Simulation summary

We ran r2SCAN meta-GGA on Mn₂Hf₃Si₄ [C2/m] (+2.25% biaxial strain in the (001) plane) and found that its distance from Mn to its farthest first-shell neighbor is 2.348 Å and its out-of-plane strain ε⊥ for the (001) orientation is -1.258 %.

When Hf₃VCo₄ [P4/mmm] (-2% biaxial strain in the (001) plane) is calculated with HISS, the total magnetic moment per atom is 0.63 μB per atom.